{"formula": "CdPbTe2", "case": "neutral missing Pb atom in a sheet, 36-atom cell", "xc": "GGA-PBE", "remark": "doubtful: the moment doesn't fit the electron count, so bands are partly filled on this k-mesh", "total magnetization of the cell [μ_B]": 0.998, "highest spin moment of any atom [μ_B]": 0.108}
{"formula": "monoclinic Ge3Si3N8", "sg": "Pm", "case": "neutral missing Ge atom (site 2 of 3), 28-atom cell", "xc": "GGA-PBEsol", "total magnetization of the cell [μ_B]": 3.993}
{"formula": "Sc3Al2N5", "sg": "R-3m", "case": "O substituting for N (next to 3 Al and 3 Sc), 20% O", "xc": "GGA-PBEsol", "remark": "doubtful", "total magnetization of the cell [μ_B]": 0.120, "highest spin moment of any atom [μ_B]": 0.025}
{"formula": "α-cristobalite silica", "sg": "P41212", "case": "Sb at the Si position, 25% Sb", "xc": "r²SCAN", "total magnetization of the cell [μ_B]": 1, "highest spin moment of any atom [μ_B]": 0.225}
{"formula": "monoclinic HfSi3O8", "sg": "P2/m", "case": "N at the O position (site 2 of 4), 12.5% N", "xc": "GGA-PBE", "total magnetization of the cell [μ_B]": 1}
{"formula": "Al2O3", "sg": "R-3", "case": "neutral Al vacancy (site 3 of 3), 40-atom cell", "xc": "TPSS", "total magnetization of the cell [μ_B]": 3, "highest spin moment of any atom [μ_B]": 0.517}
{"formula": "orthorhombic Sn3HfO8", "sg": "Cmmm", "case": "Bi at the Sn position (site 1 of 2), 1 in 6", "xc": "r²SCAN", "remark": "doubtful", "total magnetization of the cell [μ_B]": 0.499, "highest spin moment of any atom [μ_B]": 0.100}
{"formula": "rutile titanium dioxide", "case": "In at the Ti position, 25% In", "xc": "GGA-PBEsol", "remark": "doubtful: the moment doesn't fit the electron count, so bands are partly filled on this k-mesh", "total magnetization of the cell [μ_B]": 0.840, "highest spin moment of any atom [μ_B]": 0.180}
{"formula": "HfZrS3Se", "sg": "P3m1", "case": "neutral S vacancy (site 2 of 3), 24-atom cell", "xc": "r²SCAN+rVV10", "remark": "doubtful: the moment doesn't fit the electron count, so bands are partly filled on this k-mesh", "total magnetization of the cell [μ_B]": 1.107, "highest spin moment of any atom [μ_B]": 0.155}
{"formula": "rhombohedral AlGaSc2O6", "sg": "R3", "case": "neutral missing Sc atom (site 2 of 2), 40-atom cell", "xc": "r²SCAN+D3(BJ)", "total magnetization of the cell [μ_B]": 3, "highest spin moment of any atom [μ_B]": 0.593}
{"formula": "tetragonal AlScN2", "sg": "P-4m2", "case": "neutral missing Sc atom, 32-atom cell", "xc": "GGA-PBEsol", "total magnetization of the cell [μ_B]": 3, "highest spin moment of any atom [μ_B]": 0.449}
{"formula": "triclinic Mn4MgO6", "sg": "P-1", "case": "Ru at the Mn position (site 1 of 2), 1 in 12", "xc": "r²SCAN+rVV10", "total magnetization of the cell [μ_B]": 1, "highest spin moment of any atom [μ_B]": 3.856}